With TM, we obtain for WMnS2Se2 (P-3m1) (remark: doubtful: it includes the strain energy of another functional's geometry) a formation energy of -0.5 eV per atom.
With WC, we obtain for WGaI6 (F-43m) a formation energy of -0.3 eV per atom.
With RPA@r2SCAN, we obtain for ordered Mg0.5Zn0.5O (Pmmn) a formation energy of -2.4 eV per atom.
Calculations on Al3Ti9CN2 (P-3m1) with MACE-MPA-0 (machine-learned potential) yield a formation energy of -0.9 eV per atom.
With PBEsol, we obtain for Au2SrGeS2Se2 (P21212) (P21212-ordered, unlike-pair fraction 46%) (remark: doubtful: it relaxed to a cell whose proportions differ from the given one's by over 8%) a formation energy of -0.7 eV per atom.
With r2SCAN-L, we obtain for Sr4OSe3 (P4/mmm) (remark: doubtful: it includes the strain energy of another functional's geometry) a formation energy of -2.3 eV per atom.
Calculations on WNbTe4 (Cmm2) with rMS-RPBEl (remark: doubtful: it includes the strain energy of another functional's geometry) yield a formation energy of -0.3 eV per atom.
Calculations on ZnLi2SiTe4 (I-4) with PBEsol yield a formation energy of -0.5 eV per atom.
With r2SCAN+D3(BJ), we obtain for Ba4SbTe2Br (I4/mmm) (remark: doubtful: it includes the strain energy of another functional's geometry) a formation energy of -2.0 eV per atom.
With vdW-DF2, we obtain for VNbS4 (C2/m) (remark: doubtful: it includes the strain energy of another functional's geometry) a formation energy of -1.1 eV per atom.
With SCAN, we obtain for Ga2Cd (I4/mmm) (remark: doubtful: it includes the strain energy of another functional's geometry) a formation energy of 0.1 eV per atom.
Calculations on CrBaS2 (P4/nmm) with PBEsol yield a formation energy of -1.3 eV per atom.
With SCAN+rVV10, we obtain for Hf4S (Pm-3m) a formation energy of -0.5 eV per atom.
Calculations on AgSbF4 (Pmn21) with PET-MAD-S 1.6 (machine-learned potential) (remark: doubtful: it relaxed to a cell whose proportions differ from the given one's by over 8%) yield a formation energy of -2.0 eV per atom.
Calculations on Pb3Rb2Te5 (C2/m) with HSE06 yield a formation energy of -0.6 eV per atom.
Calculations on RuY6O12 (R-3) with r2SCAN yield a formation energy of -3.3 eV per atom.
Calculations on CrSb2O6 (P42/mnm) with r2SCAN yield a formation energy of -1.8 eV per atom.
Calculations on BeZnSeTe (I-4m2) with r2SCAN yield a formation energy of -0.6 eV per atom.
Calculations on Li2Ge2Se3 (C2/m) with HSE06 yield a formation energy of -0.6 eV per atom.
With LDA, we obtain for MnAg3Sc3Se8 (R-3m) (remark: doubtful: it includes the strain energy of another functional's geometry) a formation energy of -0.8 eV per atom.
Calculations on C4H10Br2CuN10 (P-1) with r2SCAN (remark: doubtful: it includes the strain energy of another functional's geometry) yield a formation energy of -0.1 eV per atom.
With r2SCAN, we obtain for C2N2Te3 (Pnma) (remark: doubtful: it includes the strain energy of another functional's geometry) a formation energy of 0.5 eV per atom.
Calculations on W2LaSiGeC (P4mm) with PBEsol yield a formation energy of -0.4 eV per atom.
With MS1, we obtain for ordered Mg1.5Cd0.5Hf2Ni3 (Pm) (remark: doubtful: it includes the strain energy of another functional's geometry) a formation energy of -0.2 eV per atom.